Calculated properties

When SrAuP in No. 194 is calculated with DFT-HSE06, the calculated VBM–CBM gap is 0.00 eV.
We ran DFT-r2SCAN on KTlMo2O8 in No. 164 and found that its electron occupation of the 4d subshell per molybdenum atom is 3.4, its DOS-weighted average of E − E_VBM over occupied Mo 4d states is -3.15 eV, its electron occupation of the 2p subshell per oxygen atom is 4.8 and its DOS-weighted average of E − E_VBM over occupied O 2p states is -1.51 eV.
We ran r2SCAN+U on Sr4NiRe2O12 in No. 166 and found that its average Bader volume per Sr atom is 15.7 Å3, its average Bader volume per Ni atom is 8.2 Å3, its average Bader volume per Re atom is 8.4 Å3 and its average Bader volume per O atom is 12.3 Å3.
When ScTaRh2 in No. 123 is calculated with DFT-r2SCAN, the CIELAB lightness L* is 76, the a* value is 0.00, the CIE b* is 6 and the chroma (C*ab) is 6.
We ran r2SCAN+rVV10 on CoPt3Te8 in C2/m (remark: metallic, and in good metals electrons carry most of the heat) and found that its bulk modulus divided by modulus of rigidity is 1.53, its longitudinal speed of sound is 3.28 km/s, its S-wave velocity VS is 1.93 km/s, its mean sound speed is 2.14 km/s, its Debye temperature TD is 220 K and its theoretical minimum κL is 0.47 W m⁻¹ K⁻¹.
We ran r2SCAN shifted to the HSE06 gap on KBeP in C2/m and found that its direct absorption onset at α = 1 μm⁻¹ is 3.03 eV, its calculated onset energy in excess of the band gap Eg is 0.27 eV, its direct absorption onset at α = 10 μm⁻¹ is 3.10 eV, its optical absorption coefficient for vertical transitions at a wavelength of 589 nm is 0.00 per μm and its ideal solar cell efficiency for a 0.5 μm thick absorber with direct absorption only is 4.7 %.
We ran DFT-r2SCAN on Y4MgGa3 in No. 123 and found that its average Bader volume per Y atom is 18.5 Å3, its average Bader volume per Mg atom is 19.0 Å3 and its average Bader volume per Ga atom is 31.8 Å3.
When Li6NClF2 in No. 12 is calculated with r2SCAN shifted to the HSE06 gap, the long-wavelength refractive index is 1.69, the high-frequency dielectric constant is 2.85, the refractive index at 589 nm is 1.75, the long-wavelength birefringence is 0.078, the optical birefringence at 589 nm is 0.107 and the V-number is 13.
When MnNiAu in Cmcm is calculated with DFT-r2SCAN, the modulus of rigidity is 61.1 GPa, the modulus of elasticity in tension is 161 GPa, the Poisson's ratio ν is 0.32, the D_calc is 12.2 g/cm³, the bulk modulus of elasticity is 147 GPa and the universal elastic anisotropy index is 0.56.
When Cm2SiO4(CO3) in No. 2 is calculated with DFT-r2SCAN, the nearest-neighbour C–O distance is 1.28 Å, the nearest-neighbour Si–O distance is 1.62 Å and the minimum Cm–O interatomic distance is 2.37 Å.
When HfCoPdZn in F-43m is calculated with DFT-r2SCAN, the C11 is 204 GPa, the C12 is 134 GPa and the C44 is 80.9 GPa.
We ran r2SCAN+rVV10 on CsRb2KCl4 in No. 10 and found that its average Bader charge of Cs is 0.84 e, its average Bader charge of Rb is 0.85 e, its average Bader charge of K is 0.87 e and its average Bader charge of Cl is -0.85 e.
When PbLa2I2 in No. 164 is calculated with r2SCAN+rVV10, the nearest-neighbour Pb–La distance is 3.24 Å and the nearest-neighbour La–I distance is 3.32 Å.
We ran DFT-r2SCAN on Mg2Ni3Si in P63/mmc and found that its unscreened Drude plasma frequency ħω_p is 3.71 eV, its unscreened plasma energy (minimum over polarisation directions) is 2.97 eV, its first (lowest) plasmon energy is 17.13 eV, its −ε′/ε″ (633 nm) is 0.52, its solar absorptance αs (opaque) is 36 % and its daylight transmittance of a 10 nm film is 33 %.
We ran r2SCAN+U+rVV10 on K2LiMoCl6 in No. 166 and found that its electron effective mass m* is 2.40 m₀.
When CaCu3Ga2 in No. 63 is calculated with DFT-r2SCAN, the interband contribution to ε2 at 0.5 eV is 72, the interband contribution to ε2 at 0.75 eV is 41, the interband contribution to ε2 at 1 eV is 37, the interband contribution to ε2 at 1.25 eV is 32, the interband contribution to ε2 at 1.5 eV is 29 and the interband contribution to ε2 at 2 eV is 18.
We ran DFT-HSE06 on Y8SiTe3Se3 in No. 166 and found that its calculated VBM–CBM gap is 0.00 eV.
When Cs2Pu2F7 in No. 65 is calculated with r2SCAN+U, the N(EF) is 0.63 per eV per atom.
When YGa2Ge2 in P-3m1 is calculated with DFT-r2SCAN (remark: metallic, and in good metals electrons carry most of the heat), the electronic thermal conductivity κe at room temperature estimated using the Wiedemann-Franz law is 30 W m⁻¹ K⁻¹, the bulk modulus divided by modulus of rigidity is 2.19, the longitudinal speed of sound is 4.46 km/s, the S-wave velocity VS is 2.37 km/s, the mean sound speed is 2.65 km/s, the Debye temperature TD is 286 K and the theoretical minimum κL is 0.67 W m⁻¹ K⁻¹.
When Sc2AlSn2 in No. 71 is calculated with DFT-r2SCAN, the electron occupation of the 5p subshell per tin atom is 3.1 and the occupied Sn 5p band centre relative to EF is -2.86 eV.
When La2RhAgGa in No. 11 is calculated with DFT-r2SCAN, the average Bader charge of La is 1.33 e, the average Bader charge of Rh is -1.35 e, the average Bader charge of Ag is -1.08 e and the average Bader charge of Ga is -0.23 e.
When CuAgAu2 in No. 123 is calculated with DFT-r2SCAN, the N(EF) is 0.27 per eV per atom.
We ran DFT-r2SCAN on Ca3Zn2Ge2 in No. 12 and found that its C11 is 85.9 GPa, its C12 is 23.9 GPa, its C13 is 34.4 GPa, its C22 is 105 GPa, its C23 is 30.5 GPa and its C33 is 78.7 GPa.
We ran r2SCAN shifted to the HSE06 gap on BaScF5 in No. 15 and found that its refractive index along the a axis at 589 nm is 1.57, its index of refraction along c at a wavelength of 589 nm is 1.58 and its refractive index along the b axis at 589 nm is 1.60.
We ran DFT-r2SCAN on KEuP4O12 in P21/c and found that its energy separation between the spin-up and spin-down valence band maxima is 0.19 eV and its width of the fully spin-polarized energy window above the CBM is 3.79 eV.
When AuI in No. 138 is calculated with GW (G0W0@r2SCAN), the calculated direct band gap is 2.78 eV, the QP renormalization factor Z_VBM is 0.77, the quasiparticle weight at the conduction band minimum is 0.79, the calculated fundamental gap including spin–orbit effects is 2.33 eV and the calculated lowest direct energy gap with spin–orbit effects is 2.60 eV.
When CdI2-type SiS2 is calculated with r2SCAN+rVV10 shifted to the HSE06 gap, the calculated onset energy in excess of the band gap Eg is 0.90 eV, the direct absorption onset at α = 10 μm⁻¹ is 4.58 eV, the optical absorption coefficient for vertical transitions at a wavelength of 589 nm is 0.00 per μm and the ideal solar cell efficiency for a 0.5 μm thick absorber with direct absorption only is 2.8 %.
We ran DFT-r2SCAN on ScRhPtAu in No. 47 and found that its mean imaginary part of the interband dielectric function from 800 to 2500 nm is 23.
We ran r2SCAN+U+rVV10 on NiAu2F8 in C2 and found that its antiferromagnetic-to-paramagnetic transition temperature is 2.1 K, its mean-field ordering temperature is 3.1 K, its Curie-Weiss temperature θCW is -1.5 K, its width of the magnon spectrum is 1.0 meV, its spin-wave velocity vsw (maximum) is 0.49 km/s and its minimum spin-wave velocity is 0.14 km/s.
When LuTiO3I in No. 12 is calculated with r2SCAN+rVV10, the in-plane effective electron mass m*e,∥ is 5.0 m₀, the electron density-of-states effective mass is 7.9 m₀, the effective DOS Nc (T = 300 K) is 5.5e+20 cm^-3, the gap to the next-higher conduction band is 0.24 eV, the hole mass is 0.81 m₀ and the intralayer hole effective mass is 0.54 m₀.
When C4H12N2O10Se2V2 in No. 14 is calculated with r2SCAN+rVV10, the calculated direct band gap is 3.17 eV.
We ran DFT-r2SCAN on Ti2CrIn in No. 123 and found that its cell volume per atom is 16.5 Å3/atom.